tetragonal hafnium niobium carbide (HfNbC2) (space group P4/mmm), neutral V_C (next to 4 Hf and 2 Nb), supercell size: 32 atoms, reference: pure elements by SevenNet-0 (machine-learned potential) -> defect formation enthalpy ΔHf 1.33 eV
trigonal Ga4TeSe2S (space group P3m1), neutral Ga_Se (site 1 of 2), supercell size: 32 atoms by LDA (remark: doubtful: the moment doesn't fit the electron count, so bands are partly filled on this k-mesh) -> total spin magnetic moment of the cell 0.765 Bohr magnetons, largest local magnetic moment (spin contribution) 0.216 Bohr magnetons
monoclinic Hf3SSe5 (space group Cm), neutral V_Se (site 1 of 5), supercell size: 27 atoms, reference: pure elements by r2SCAN+D3(BJ) -> defect formation enthalpy ΔHf 4.01 eV
triclinic manganese aluminum oxide (MnAlO3) (space group P-1) by PBE -> a 4.809 Å, b 4.945 Å, unit-cell edge length c 5.187 Å
trigonal Ge2SbGaTeSe4 (space group P3m1) by rVV10 -> calculated VBM–CBM gap 0.15 eV
Sn2SiGe3 (space group P3m1), neutral Sn-on-Si antisite, 24-atom cell by PBEsol -> mean outward displacement of first-shell atoms from the defect site 0.149 Å, maximum host-atom displacement Δr_max 0.178 Å
orthorhombic gallium aluminum arsenide (GaAl2As3) (space group Imm2) by PET-OMat-S (machine-learned potential) -> volume 23.6 Å3/atom
orthorhombic germanium diselenide (space group Fdd2), Ga_Ge (site 1 of 2), substituted fraction x = 1/12 by PBEsol -> calculated largest energy gap near the Fermi level 1.260 eV, calculated energy gap between occupied and unoccupied states 0.000 eV; vs experiment: undoped GeSe2 (amorphous): optical gap 2.2 eV (optical absorption)
rhombohedral Au3Ag intermetallic (space group R-3m) by WC (remark: doubtful) -> density of states within about 0.4 eV of the Fermi energy 0.353 states/eV per atom
NbTi3O8 (space group Pmm2), Bi substituting for Ti (site 1 of 3), 1 in 6 by SevenNet-l3i5 (machine-learned potential) -> substitution energy 4.61 eV
rhombohedral Al2PAs(11-20) slab (space group R3m), film 5.9 angstroms in thickness by LDA -> electron affinity (EA) 5.24 eV
WReO6 (space group P4/mmm), V substituting for Re, 1 in 4 by PBEsol -> density of states within about 0.4 eV of the Fermi energy 0.125 states/eV per atom
alpha-tungsten(1 1 1) slab, film 5.5 angstroms in thickness by PBEsol -> ⟨dNN⟩ 2.536 Å, film thickness measured between the outermost atomic centers 3.893 Å, minimum nearest-neighbour distance 2.525 Å
Ta2GaC MAX phase (space group P63/mmc) by PET-OMat-S (machine-learned potential) -> volume 14.5 Å3/atom
aluminum indium gallium selenide (Al3In2GaSe6), free-standing 2D crystal by optB86b-vdW (remark: doubtful: it includes the strain energy of another functional's geometry) -> mixing energy relative to isostructural In5GaSe6 and Al5GaSe6 sheets -12.23 meV per atom
orthorhombic platinum silicide(0 0 1) slab (space group Pnma), film 14.8 angstroms in thickness by PBEsol -> density of states within about 0.2 eV of the Fermi energy 0.345 states/eV per atom